First-principles data

LuSi2NbO8 (I-4m2) by WC => harmonic mean of the directional hole effective masses 2.810 mₑ